Compound; Case; Theory; Shortest bond length C-H [Å]; Longest bond length C-H [Å]; Height above the adsorbate-free surface's top heavy atom [Å]
clean RuAl(110); "C atom (bonded to 2 H, C and Al, and to Ru of the surface; C-C 1.53 Å, C-Al 2.01 Å, C-surface Ru 2.52 Å) of intact adsorbed AlEt3, surface concentration Γ = 1.00 nm⁻²"; r2SCAN+rVV10; 1.10; 1.14; 2.7